Computed values

ωB97M-V/SMD//B3LYP-D4 gives the first transition state in the aqueous cleavage of the P-O bond of PH(O)(OCH2CH3)-OCH2CH3 by acid hydrolysis with H3O⁺ (3 further explicit waters, etchant at 1 mol/L, associative path; at this point: P-O forms and 2 H transfers) a Wiberg index of the scissile P–O bond to the leaving group of 0.81, a net atomic charge of the phosphorus centre from intrinsic atomic orbitals of 1.94 e, a q$_{IAO}$(leaving O) of -0.68 e and a WBI(P–O, forming) of 0.27.